First-principles data

[rev-vdW-DF2] rhombohedral C (space group R-3m), +2.4% biaxial strain in the (0001) plane, other dimensions held: energy relative to the unstrained cell = 36.62 meV/atom, mean in-plane stress, positive in tension = 25.89 GPa
[DFT-PBEsol] trigonal ZnCdS2 (space group P3m1): volume = 22 Å³/atom
[TPSS] alpha-Ti: density of states within about 0.2 eV of the Fermi level = 0.990 states/eV per atom, mean Fermi velocity = 2.924 10⁵ m/s
[DFT-PBE] hexagonal RhLi8O6 (space group P63cm): volume = 10 Å³/atom
[DFT-PBEsol] hexagonal Bi3La5 (space group P63/mcm): volume = 33 Å³/atom
[DFT-PBEsol] trigonal NbZr2N3 (space group P-3m1): volume = 11 Å³/atom
[optB86b-vdW] cubic Pt4ZrY (space group F-43m), at 10 GPa: theoretical band gap = 0.0 eV
[LAK] Au4SnSb (space group R3), at 6 GPa: density of states within about 0.2 eV of the Fermi level = 0.339 states/eV per atom